stannite CdCu2SiTe4, biaxially strained by +3% in the (110) plane, cell otherwise fixed
functional: PBEsol
lowest q = 0 optical phonon frequency ν_opt (minus sign if imaginary): 46.46 cm⁻¹

trigonal Mo2InCsO8 (space group #164)
functional: r²SCAN
lowest q = 0 optical phonon frequency ν_opt (minus sign if imaginary): -37.51 cm⁻¹

trigonal BiSrCsBr6 (space group #149), +1.6% biaxial strain parallel to (11-20)
functional: PBEsol
lowest q = 0 optical phonon frequency ν_opt (minus sign if imaginary): 14.48 cm⁻¹
mean electronic dielectric constant ε∞: 3.086
polarization-averaged long-wavelength refractive index: 1.757

Al5As3Sb2 (space group R3m)
functional: PET-MAD-S 1.6+D3(BJ) (machine-learned potential)
lowest q = 0 optical phonon frequency ν_opt (minus sign if imaginary): 41.38 cm⁻¹

L21 InCu2Sc, +2% biaxial strain parallel to (001)
functional: HSE12s
lowest q = 0 optical phonon frequency ν_opt (minus sign if imaginary): 112.6 cm⁻¹

rhombohedral BiOsBa2O6 (space group #148), +1.5% uniaxial strain parallel to [1-100]
functional: HSE06
remark: not the ground state
lowest q = 0 optical phonon frequency ν_opt (minus sign if imaginary): 55.89 cm⁻¹

rhombohedral CoLa2Ba (space group #160)
functional: PBEsol
lowest q = 0 optical phonon frequency ν_opt (minus sign if imaginary): 26.54 cm⁻¹

hexagonal ZnRhMg (space group #189)
functional: PBEsol
lowest q = 0 optical phonon frequency ν_opt (minus sign if imaginary): 67.94 cm⁻¹